{"compound": "F-43m BeSe(110) on F-43m BN(110)", "method": "r2SCAN+rVV10 with HSE06 band edges", "barrier height for holes going from the film to the substrate [eV]": 1.56, "barrier height for electrons going from the substrate to the film [eV]": -0.896}
{"compound": "film of Fm3̄m Xe(110) on P6₃/mmc SrIn₂P₂(0001)", "method": "r2SCAN+rVV10 with HSE06 band edges", "barrier height for holes going from the film to the substrate [eV]": -3.93, "barrier height for electrons going from the substrate to the film [eV]": 2.04}